First-principles data

Compound	Space group	Theory	Spin polarization of the current [%]
Na3LiU2Se6 (sodium lithium uranium selenide)	C2/m	r2SCAN+rVV10	100